Calculated properties

r2SCAN+rVV10 predicts that YAl₂N₃ [Imm2, no. 44] has an energy of formation of -1.56 eV per atom.